DFT results

Q: What does DD-PBE0 give for tetragonal Lu1 O4 Sb1 (space group I4$_{1}$/amd)?
A: The onset of strong absorption (10 per μm) is 5.409 eV, the reflectance at 589 nm is 9.114 %, the refractive index at 589 nm is 1.865, the extinction coefficient at 589 nm is 0.000, the refractive index at 193 nm is 2.311 and the extinction coefficient at 193 nm is 0.471.